Computed values

cubic gallium monoarsenide, pair made of a missing Ga atom and an As-on-Ga antisite (v_Ga–As_Ga), charge 0, spin 1/2, about C1 symmetry, nucleus: As with 4 Ga at 2.45 to 2.47 Å, 4.05 Å from the atom with the most spin | HSE06 hybrid DFT (remark: probably depends on the cell's size) | site spin magnetisation (Voronoi-cell integration): 0.041 electrons | net s-electron spin within the atom's projector augmented-wave sphere: 0.001 electrons | net p-electron spin within the atom's projector augmented-wave sphere: 0.023 electrons
zircon-type hafnium(IV) silicate, pair made of an Y-for-Hf substitution and a Si-on-Hf antisite (Y_Hf–Si_Hf), charge 0, spin 1/2, about Cs symmetry, nucleus: Y with 8 O at 2.20 to 2.50 Å, part of the defect, 2.5 Å from the atom with the most spin | PBEsol on HSE06 geometries (remark: a lower, rearranged state exists) | site spin magnetisation (Voronoi-cell integration): -0.004 electrons
diamond cubic Si in Fd-3m, Au on Si's site next to Sb on Si's site, charge -1, spin 1/2, about Cs symmetry, nucleus: Si with 4 Si at 2.36 to 2.37 Å, 5.89 Å from the atom with the most spin, mean of 2 alike | PBEsol on HSE06 geometries | site spin magnetisation (Voronoi-cell integration): 0.032 electrons
Si2N2O in Cmc21, C on N's site next to C on N's site, charge -1, spin 1/2, about C1 symmetry, nucleus: Si with 1 O at 1.63 Å, 2 N at 1.73 to 1.74 Å and 1 C at 1.78 Å, 1.78 Å from the atom with the most spin | PBEsol on HSE06 geometries | site spin magnetisation (Voronoi-cell integration): 0.019 electrons